Simulation summary

formula & system & theory & remark & result \\
\hline
a-Si$_{3}$N$_{4}$ surface bearing 4.3 NH$_{2}$ groups and 4.3 NH groups per nm² & MoO2Cl2 adsorbed on a full inhibitor layer of 2,2,6,6-tetramethyl-3,5-heptanedione (enol) (bound by Hthd + NH2* → C11H19O2* + NH3; 1.7 per nm²), less one molecule per cell,, 1.16 nm² cell, gas at 10 Pa & transition-state theory on HSE06-D3(BJ)//r2SCAN+rVV10 & not checked against measurements; one patch of a glass that a learned potential made; the reference layer relaxed to a lower form; the slab has a lower form; with estimated vibrations & log₁₀ of the equilibrium fractional surface coverage of the undissociated molecule at 400 °C, reactions excluded -3.1 \\
amorphous SiO2 with 4.1 OH per nm² & Hf(NO3)4 adsorbed, 1.45 nm² cell, gas at 10 Pa & transition-state theory on HSE06-D3(BJ)//r2SCAN+rVV10 & not checked against measurements; one patch of a glass that a learned potential made; the slab has a lower form & log₁₀ of the equilibrium fractional surface coverage of the undissociated molecule at 250 °C, reactions excluded -3.7 \\
amorphous HfO$_{2}$ with 6.7 OH/nm² & pyrrole adsorbed, 1.19 nm² cell, gas at 10 Pa & transition-state theory on optB88-vdW//r2SCAN+rVV10 & not checked against measurements; one patch of a glass that a learned potential made & log₁₀ of the equilibrium fractional surface coverage of the undissociated molecule at 250 °C, reactions excluded -4.8 \\
bare (110) face of molybdenum & WF6 adsorbed, 1.12 nm² cell, gas at 10 Pa & transition-state theory on optB88-vdW//r2SCAN+rVV10 & not checked against measurements; the adsorbed molecule has a nearly broken bond & log₁₀ of the equilibrium fractional surface coverage of the undissociated molecule at 250 °C, reactions excluded 0.0 \\
bare (110) face of tungsten & dicarbonyl(methylcyclopentadienyl)(nitrosyl)molybdenum adsorbed on a full inhibitor layer of butanethiol (bound by BuSH → C4H9* + S* + ½ H2; 2.7 per nm²), 1.48 nm² cell, gas at 10 Pa & transition-state theory on r2SCAN+rVV10 & not checked against measurements; with estimated vibrations & log₁₀ of the equilibrium fractional surface coverage of the undissociated molecule at 250 °C, reactions excluded -7.2 \\
amorphous Al$_{2}$O$_{3}$ with 7.2 OH/nm² & bis(cyclopentadienyl)dihydridomolybdenum adsorbed on a full inhibitor layer of acetylacetone (enol) (bound by Hacac + OH* → C5H7O2* + H2O; 3.6 per nm²), 1.11 nm² cell, gas at 10 Pa & transition-state theory on rev-vdW-DF2//r2SCAN+rVV10 & not checked against measurements; one patch of a glass that a learned potential made; the slab has a lower form; with estimated vibrations & log₁₀ of the equilibrium fractional surface coverage of the undissociated molecule at 250 °C, reactions excluded -8.5 \\
bare (111) face of copper & bis(cyclopentadienyl)ruthenium adsorbed on a full inhibitor layer of pyridine (bound by pyridine → C5H4N* + ½ H2; 4.7 per nm²), 1.48 nm² cell, gas at 10 Pa & transition-state theory on optB88-vdW//r2SCAN+rVV10 & not checked against measurements; with estimated vibrations & log₁₀ of the equilibrium fractional surface coverage of the undissociated molecule at 250 °C, reactions excluded -6.3 \\
bare (0001) face of ruthenium & tricarbonyl(trimethylenemethane)ruthenium adsorbed on a full inhibitor layer of pentanenitrile (bound by BuCN → C5H8N* + ½ H2; 2.5 per nm²), less one molecule per cell,, 1.57 nm² cell, gas at 10 Pa & transition-state theory on r2SCAN+rVV10 & not checked against measurements; with estimated vibrations & log₁₀ of the equilibrium fractional surface coverage of the undissociated molecule at 250 °C, reactions excluded 0.0 \\